Crystal & Symmetry & Functional & Result \\
\hline
RbCdSbBr6 & P312 & r2SCAN+rVV10 & electric field gradient V$_{zz}$ at Rb -1.07 ×10²¹ V/m²; η of the EFG at Rb 0.00; unsigned quadrupole coupling constant (QCC) of Rb 3.45 MHz; highest-frequency Rb NQR line 1.72 MHz; electric field gradient V$_{zz}$ at Cd -0.34 ×10²¹ V/m²; η of the EFG at Cd 0.00 \\
AuDyGe & P6$_{3}$mc & r²SCAN & electric field gradient V$_{zz}$ at Ge 3.71 ×10²¹ V/m²; η of the EFG at Ge 0.00; unsigned quadrupole coupling constant (QCC) of Ge 17.6 MHz; highest-frequency Ge NQR line 2.93 MHz \\